DFT results

Formula & Symmetry & System & Method & Remark & Result \\
\hline
CsRbHOCl(010) surface & Cm & 12.9 Å film & r2SCAN+D4 & - & electron affinity χ 0.97 eV \\
Cu₂CdSnS₂Se₂ & Fmm2 & P substitutional on Se (P_Se), 1 in 8 & BLYP & doubtful: it includes the strain energy of another functional's geometry & substitution energy E_sub 0.87 eV \\
TiAgIn & - & (11-20) film, about 9 Å thick, with Mg for the outermost Ag & HSE12s & - & calculated band gap 0.00 eV \\
Rh₂₁NiPt₂ & Immm & - & PBEsol & - & volume per atom 13.5 Å3/atom \\
CaYIr₂Ga & C2 & neutral Ca-on-Y antisite defect (Ca_Y), 35-atom cell & optPBE-vdW & - & density of electronic states g(E) within roughly 0.4 eV on either side of the Fermi level 0.497 states/eV per atom \\
YRu₂Zn₂C & P4/mmm & N substitutional on C (N_C), 1 in 4 & r2SCAN & - & density of electronic states g(E) within roughly 0.4 eV on either side of the Fermi level 0.404 states/eV per atom \\
IrCo₄Ni₃(112̄0) surface & P3m1 & 3.8 Å film & r2SCAN & doubtful: the cell isn't fully relaxed & net spin moment 1.40 Bohr magnetons per atom \\
VPt3 & Pm-3m & (311) surface, 3.5 Å film & HSE06 & - & calculated band gap 0.00 eV \\